{"formula": "Cu", "case": "neutral vacancy, relative to the pure elements, supercell of 27 atoms", "xc": "PBEsol", "defect formation enthalpy ΔHf [eV]": 1.14, "lab value": "Cu (fcc, Fm-3m): vacancy formation energy 1.17 eV (differential dilatometry)"}
{"formula": "TaAl", "sg": "R-3m", "case": "(10-10) surface plane, slab thickness = 5.1 Å", "xc": "PBE", "density of states N(E) averaged over approximately EF ± 0.2 eV [states/eV per atom]": 0.812}
{"formula": "SnPbSSe", "case": "neutral S-on-Se antisite in a sheet, 36-atom cell", "xc": "HSE06@PBE", "remark": "doubtful", "ionization potential (IP) [eV]": 4.90}
{"formula": "Sn5CGe4", "sg": "Imm2", "xc": "PBEsol", "density of states N(E) averaged over approximately EF ± 0.4 eV [states/eV per atom]": 0.112}
{"formula": "Hg2CuTi-type Cr2CoAl", "xc": "MACE-MPA-0 (machine-learned potential)", "G_Hill [GPa]": 82.61, "Hill-averaged Young's modulus [GPa]": 207.7, "C11 [GPa]": 226.9, "C12 [GPa]": 99.96, "C44 [GPa]": 98.58, "polycrystalline Poisson's ratio ν (Hill average)": 0.257}
{"formula": "Hf2GeSiO8", "sg": "C2/m", "xc": "r2SCAN", "volume per atom [Å^3/atom]": 10.5}
{"formula": "NiAuIn2", "sg": "C2/m", "case": "platinum-for-nickel substitution (next to 2 Au, 6 In and 2 Ni), x_Pt = 11.1%", "xc": "PBEsol", "a [Å]": 10.85, "cell length b [Å]": 9.043, "unit-cell parameter c [Å]": 5.455, "average distance from the dopant site to its 10 nearest neighbors [Å]": 2.768, "change in average atomic volume [%]": 0.977}
{"formula": "SrMg3", "sg": "P63/mmc", "xc": "PET-OMat-S (machine-learned potential)", "volume per atom [Å^3/atom]": 29.7}
{"formula": "antifluorite Li2S", "sg": "Fm-3m", "case": "(110) surface plane, slab thickness = 8.1 Å", "xc": "HSE06@PBE", "CBM depth below vacuum [eV]": 1.57}
{"formula": "TaNbN2", "sg": "Amm2", "xc": "PBE", "B0 [GPa]": 331}
{"formula": "RuO2", "sg": "P42/mnm", "case": "Cl substituting for O, 6.25% Cl", "xc": "PBEsol", "a [Å]": 4.535, "unit-cell parameter c [Å]": 3.118, "average distance from the dopant site to its 3 nearest neighbors [Å]": 2.201, "change in average atomic volume [%]": 3.851}
{"formula": "MgSn2GeO4", "sg": "Pm", "xc": "rVV10", "a [Å]": 5.941, "cell length b [Å]": 3.985, "unit-cell parameter c [Å]": 6.136, "density ρ [g/cc]": 4.714, "mean nearest-neighbor separation [Å]": 2.067, "conventional unit cell angle β [deg]": 105.0}